Simulation summary

- β-Si₃N₄, antisite Si on the N sublattice complexed with H in an interstitial position, charge -1, spin 1/2, on the N site with 3 Si at a mean 1.74 Å, about C1 symmetry, nucleus: N with 3 Si at 1.72 to 1.77 Å, 3.63 Å from the atom with the most spin: hybrid DFT (HSE06) (remark: this charge is never the stable one) ¹⁴N principal hyperfine coupling constant (smallest in magnitude) 11.3 MHz, principal component of A(¹⁴N) with the second-largest magnitude 11.3 MHz, largest-magnitude principal value of the ¹⁴N hyperfine tensor 15.4 MHz, core spin-polarisation contribution to the ¹⁴N Fermi contact term -1.03 MHz